Simulation summary

ordered Sn0.75Ge0.25S0.5Se1.5 (space group No. 156), biaxially strained by -1.6% in the (0001) plane by rVV10 -> volume 25.0 Å³/atom
BeZn3Te4 (space group No. 115), biaxially strained by -2.4% in the (100) plane by r²SCAN -> energy relative to the unstrained cell 10.60 meV/atom, mean in-plane stress, positive in tension -2.660 GPa
CaIrPd (space group Imma) by vdW-DF-cx (remark: doubtful: it includes the strain energy of another functional's geometry) -> formation energy -0.54 eV/atom
Li2CuBi (space group No. 216) by PET-OMat-S (machine-learned potential) -> longitudinal speed of sound in a polycrystal 3.230 km/s, transverse speed of sound in a polycrystal 1.712 km/s, elastic Debye temperature 219.7 K
LiIn2SbTe2 (space group No. 119), +1.5% biaxial strain parallel to (110), zero out-of-plane strain by RS-DDH -> calculated band gap 1.00 eV
MnCoNiCd (space group F-43m) by HSE -> volume 14.6 Å³/atom
SrTiNb2O8 (space group No. 12) by GGA-PBEsol -> shear modulus (Hill average) 28.25 GPa, Young's modulus (Hill average) 71.33 GPa, Poisson's ratio (Hill average) 0.262, longitudinal speed of sound in a polycrystal 4.685 km/s, transverse speed of sound in a polycrystal 2.659 km/s
ScAgO2 (space group No. 194), biaxially strained by -1% in the (0001) plane by vdW-DF-cx -> calculated smallest direct gap 2.501 eV
ordered Ni2Sn0.5Si0.5O4 (space group No. 216) by rigid-ion Morse (force field) -> volume 10.5 Å³/atom
ordered HgS0.25Se0.25Te0.5 (space group No. 121), uniaxial strain ε = -2.4% along [110] by Stillinger-Weber (force field) (remark: without LO-TO splitting) -> highest zone-center phonon frequency 327 cm-1
Ir4Cu3 (space group No. 146), under an applied pressure of 20 GPa by SCAN+rVV10 -> density of states within about 0.2 eV of the Fermi level 0.827 states/eV per atom
ordered SnS0.5Se1.25Te0.25 (space group No. 156) by rVV10 (remark: without LO-TO splitting) -> highest zone-center phonon frequency 278 cm-1
Ni2CuGa4 (space group No. 139) by r²SCAN+rVV10 -> formation energy -0.22 eV/atom
SrPbF6 (strontium hexafluoroplumbate(IV)) (space group No. 166) by TASK (remark: doubtful) -> hole mass (harmonic mean over directions) 2.936 m_e
PtSnTe3S (space group No. 156), uniaxial strain ε = +0.5% along [11-20] by rev-vdW-DF2 -> density of states within about 0.2 eV of the Fermi level 0.499 states/eV per atom, energy relative to the unstrained cell 0.111 meV/atom, uniaxial stress, positive in tension 0.278 GPa
KSbTe2 (space group No. 160) by HSE -> mean electron effective mass 0.16 m_e